gas-phase reaction Se(SiMe3)Cl → SeCl + SiMe3 by ωB97M-V//PBE0-D3(BJ) -> reaction enthalpy for bond cleavage at 298 K 330.6 kJ mol⁻¹, Gibbs free energy of reaction at 298 K and 1 bar 284 kJ mol⁻¹, Gibbs free energy of reaction at 500 K and 1 bar 251 kJ mol⁻¹, Gibbs free energy of reaction at 700 K and 1 bar 218 kJ mol⁻¹
gas-phase reaction SiMe3Et → SiMe3 + Et by CCSD(T)//PBE0-D3(BJ) -> reaction enthalpy for bond cleavage at 298 K 368.3 kJ mol⁻¹
gas-phase reaction YCp2(OEt) → YCp2 + OEt by r²SCAN-D4//PBE0-D3(BJ) (remark: not checked against measurements) -> reaction enthalpy for bond cleavage at 298 K 457.5 kJ mol⁻¹
gas-phase reaction InMe3(thf) → InMe3 + THF, thf: tetrahydrofuran by ωB97M(2)//PBE0-D3(BJ) (remark: this method missed its lab check) -> reaction enthalpy for bond cleavage at 298 K 58.3 kJ mol⁻¹
gas-phase reaction GaH2I → GaH2 + I by ωB97M(2)//PBE0-D3(BJ) (remark: not checked against measurements) -> reaction enthalpy for bond cleavage at 298 K 321.2 kJ mol⁻¹
gas-phase reaction ZnMe(OEt) → ZnMe + OEt by CCSD(T)//PBE0-D3(BJ) (remark: not checked against measurements) -> reaction enthalpy for bond cleavage at 298 K 384.0 kJ mol⁻¹
the gas-phase reaction Al(CH2SiMe3)Cl2 → AlCl2 + CH2SiMe3 by CCSD(T)//PBE0-D3(BJ) (remark: not checked against measurements) -> reaction enthalpy for bond cleavage at 298 K 357.1 kJ mol⁻¹
gas-phase reaction Ir(EtCp)(CO)2 → Ir(CO)2 + EtCp by ωB97M(2)//PBE0-D3(BJ) (remark: not checked against measurements; far from the other functionals; spin-orbit coupling is treated only roughly) -> reaction enthalpy for bond cleavage at 298 K 429.5 kJ mol⁻¹